Calculated properties

When Nb3PtS6Se2 [P3m1] is calculated with HSE06, the theoretical VBM–CBM gap is 0.00 eV. When α-Mg₂O₇V₂ [P2₁/c] is calculated with r2SCANh, the theoretical VBM–CBM gap is 4.53 eV.